| Crystal | Space group | Method | Formation energy [eV/atom] | experimental value |
|---|---|---|---|---|
| Li₂BeH₄ (lithium tetrahydroberyllate) | Fd3̄m | r2SCAN meta-GGA | -0.21 | - |
| InS (indium monosulfide) | I4/mcm | r2SCAN+rVV10 | -0.57 | InS (Pnnm): formation enthalpy = -138.1 kJ/mol (298.15 K) |
| Cu₂HfN₂ | P3̄m1 | HSE06 hybrid DFT | -0.48 | - |
| alpha-sodium manganese dioxide | - | r2SCAN+rVV10 | -2.11 | - |
| K4SnSb2F14 | P-1 | r2SCAN meta-GGA | -2.85 | - |
| RbLaSe2 | R-3m | HSE06 hybrid DFT | -2.01 | - |
| SrI₂ (strontium iodide) | P3̄m1 | vdW-DF3-opt2 | -1.72 | SrI2 (Pbca): formation enthalpy = -558.1 kJ/mol (298 K) |
| LiHoSiO4 | Pnma | r2SCAN+rVV10 | -3.32 | - |
| MoF3 | I4/mmm | r2SCAN meta-GGA | -2.58 | - |
| PdPt2I6 | Pnnm | r2SCAN+rVV10 | -0.16 | - |
| AuOBr | P2₁/c | r2SCAN+D4 | -0.14 | - |
| Mn₂Ga₃ | P4/m | r2SCAN meta-GGA | -0.18 | - |
| Mn3Sb2 | P-4m2 | r2SCAN+rVV10 | -0.09 | - |
| InGaBr2 | Pmma | r2SCAN+rVV10 | -0.62 | - |
| CuS (copper(II) sulfide) | Fd3̄m | DFT (PBE) | 0.65 | CuS (covellite, P63/mmc): formation enthalpy = -53.1 kJ/mol (298.15 K) |
| Th2HgP2 | P4/nmm | r2SCAN meta-GGA | -1.29 | - |
| Dy₂ReOsB₄ | Pmc2₁ | DFT (PBE) | -0.54 | - |
| Sr₂AgO₂I | R3̄m | r2SCAN+rVV10 | -2.06 | - |
| TlFeBr₃ | Pnma | r2SCAN+rVV10 | -0.82 | - |
| Cs₂Cr₂Cl₅F | Cc | r2SCAN+U+rVV10 | -1.97 | - |
| Li3RhGe | R3m | r2SCAN+rVV10 | -0.41 | - |
| Sr₃IrCl₃ | Pm3̄m | r2SCAN meta-GGA | -1.84 | - |
| alpha-NiS | P63/mmc | r2SCAN meta-GGA | -0.49 | formation enthalpy = -92.8 kJ/mol (NiAs type, 298 K) |
| BiNiO(AsO₄) | P1̄ | r2SCAN+U | -1.47 | - |